DFT-PBEsol predicts that MoY$_6$O$_{12}$ (R$\bar{3}$) (+3% [11$\bar{2}$0]/[1$\bar{1}$00] shear strain) has a calculated lowest direct band-gap energy E$_{dir}$ of 2.374 eV.
PET-OMat-S (machine-learned potential) gives ZnRhIrTa (I$\bar{4}$m2) (-0.75% uniaxial strain parallel to [001]) a lowest zone-center optical phonon frequency (negative if imaginary) of 124.3 cm⁻¹.